Simulation summary

Task: estimate the DD-PBE0 on HSE06 geometries result for the Ni_i defect in monoclinic hafnia (charge -1, spin 1/2, about C1 symmetry, nucleus: Hf with 7 O at 2.10 to 2.26 Å and 1 Ni at 2.71 Å, 2.71 Å from the atom with the most spin) (remark: hardly checked against measurements for such a metal; this charge is never the stable one; the orbital term is left out, and may be large; the isotropic part lacks core polarization).
Answer: isotropic ¹⁷⁷Hf hyperfine coupling a -9.12 MHz and axial ¹⁷⁷Hf hyperfine coupling b (A∥ = a + 2b) 0.59 MHz